Within r2SCAN+D3(BJ), monoclinic BaIn2O4 (space group P21/m) is found to have an average high-frequency dielectric constant of 3.923 and a n_avg (long-wavelength limit, mean over directions) of 1.981.

monoclinic CoNi3Mn2 (space group P2/m) (on the lattice of CoNi3Al2) was studied in PBEsol+DMFT, where its largest screened d-shell local moment in the paramagnetic phase equals 3.408 μ_B and its highest instantaneous on-site magnetic moment of the d electrons equals 3.591 μ_B.

Within r²SCAN, Ta2P3 (space group P-6m2) (on the lattice of Mo2P3) is found to have a ρab (phonon-limited, 300 K) of 72.33 μΩ cm, a c-axis resistivity due to electron-phonon scattering at room temperature of 94.97 μΩ cm, an electron-phonon coupling constant λ of 0.844 and an electron mean free path (EMFP) at room temperature of 2.570 nm.

triclinic KAgZnSeS (space group P-1) was studied in PBEsol+D3(BJ), where its V/N equals 23.0 Å³/atom.

Within HSE12, GeGa2O4 (space group Ama2) (+1% biaxial strain in the (010) plane) is found to have a calculated bandgap of 4.97 eV.

Within HSE12s, orthorhombic RhAl2 (space group Cmcm) is found to have a DOS within ~0.2 eV of EF of 0.221 states/eV per atom.

Within GGA-PBEsol, monoclinic CsKAg2ZrS4 (space group P2) (-1.2% biaxial strain in the (010) plane) is found to have a calculated direct band gap of 2.291 eV.

Within r²SCAN, orthorhombic Pd6In3HfGa2 (space group Cmmm) is found to have a DOS within ~0.4 eV of EF of 0.315 states/eV per atom, a highest zone-center phonon frequency of the computed cell of 191.0 1/cm and an enthalpy of mixing ΔH_mix from the P4/mmm end members Pd2InHf and Pd2InGa of -21.52 meV/atom.

Mg2BiN (space group R-3m) was studied in SCAN+rVV10, where its formation energy from the elements equals -0.67 eV/atom.

tetragonal TaAl2 (space group P4/mmm) was studied in WC, where its V/N equals 21.0 Å³/atom.

trigonal KGeSb (space group P3m1) was studied in r²SCAN, where its formation energy from the elements equals -0.33 eV/atom.

orthorhombic NbNi2 (space group Immm) was studied in r²SCAN, where its formation energy from the elements equals -0.21 eV/atom.

Within LDA, SnBr2 (space group C2/m) (-0.75% uniaxial strain along [100]) is found to have a calculated direct band gap of 1.911 eV. As measured, unstrained SnBr2 (Pnma) has a band gap of 3.4 eV.

La2Pd3 (space group Immm) was studied in MACE-MPA-0 (machine-learned potential), where its lowest zone-center optical phonon frequency (negative if imaginary) equals 44.83 1/cm.

Within r²SCAN, Zr3WN4 (space group Pmm2) is found to have a V/N of 11.4 Å³/atom.

Within r²SCAN, Mg2Y3Al (space group P-3m1) (on the lattice of Mg2Y3In) is found to have an electron-phonon resistivity at 300 K of 40.3 μΩ cm.

Li3PSe3S (space group Cm) was studied in BEEF-vdW, where its formation energy from the elements equals -0.85 eV/atom.

MnFe2ZnN (space group P4/mmm) (+1% biaxial strain in the (110) plane) was studied in r²SCAN, where its V/N equals 11.6 Å³/atom.

HgZn3Te4 (space group Cm) was studied in GGA-PBEsol, where its conduction-band effective mass equals 0.05 m_0.

Within OFR2, Pd4Mg3In5 (space group P-43m) is found to have a formation energy from the elements of -0.46 eV/atom.

Cd4BeS5 (space group I-4m2) was studied in r²SCAN, where its V/N equals 22.9 Å³/atom.

Within vdW-DF-cx, Pb4SSe2Te (space group P2/m) (+1.6% biaxial strain in the (001) plane, other dimensions held) is found to have a calculated bandgap of 0.26 eV.

Within PET-OMAD-S (machine-learned potential), Si5C (space group I-4m2) (+1.5% biaxial strain in the (001) plane) is found to have an energy relative to the unstrained structure of 3.964 meV/atom and an average in-plane stress (tensile positive) of 2.526 GPa.

Within PBE0, tetragonal Li2BaP2 (space group I4/mmm) is found to have a calculated bandgap of 1.48 eV.